First-principles data

r2SCAN, against HSE06's band edges gives the zinc interstitial in Bi4Si3O12 [I-43d] a position of the defect's donor level below E_CBM of 2.35 eV and an ionisation energy of the defect's deepest level with respect to the closer band edge of 2.35 eV.
HSE06 hybrid DFT predicts that KBaAsO4 [Pnma] has a calculated minimum direct band gap of 6.03 eV.
r2SCAN meta-GGA gives Zn2GeSiN4 [P21] a shear modulus μ of 114 GPa and an elastic modulus (E) of 288 GPa.
the study of a defect (r2SCAN, against HSE06's band edges) gives antisite silicon on the arsenic sublattice in Mg2Si2As3P [C2] a defect formation enthalpy at mid-gap EF under the growth conditions most favourable to the defect of 1.65 eV and a ΔHf of the defect at EF = E_VBM + Eg/2 on its energetically preferred site, in its most favorable growth limit of 1.65 eV.
r2SCAN+rVV10 predicts that Ag2CdSiSeS3 [Pmn21] has a bulk modulus B of 60 GPa.
In experiments on AgFeO2 (R-3m), the density is 6.39 g/cm³ (delafossite, single crystal, Berman balance in toluene). r2SCAN+U predicts that delafossite AgFeO2 [R-3m] has a theoretical density of 6.51 g/cm^3 and an energy above the convex hull of competing phases of -30 meV/atom.
r2SCAN meta-GGA predicts that the Zr2RhGe2(001) surface [C2/m] has an E_surf of 1.72 J m-2.
r2SCAN meta-GGA gives PrMgGe [I4/mmm] (remark: 4f levels left out) a calculated band gap Eg of 0.00 eV.
r2SCAN+rVV10 predicts that HgCd2Te2S [Cmc21] has a theoretical density of 6.32 g/cm^3, an energy above the convex hull of competing phases of 55 meV/atom and a crystal binding energy relative to isolated atoms of 2.35 eV atom⁻¹.
r2SCANh predicts that SrV4O9 [P4/n] has a calculated band gap Eg of 3.17 eV.
r2SCAN, against HSE06's band edges gives indium-site iron in Ca3In2O6 [Pmc21] a position of the defect's donor level below E_CBM of 2.58 eV, an ionisation energy of the defect's deepest level with respect to the closer band edge of 1.22 eV and an acceptor ionisation energy (EA − EV) of 3.09 eV.
DD-r2SCANH with spin-orbit coupling predicts that WO3 [P21/c] has an offset of the lowest direct gap above the band gap computed with DD-r²SCANH of 0.00 eV.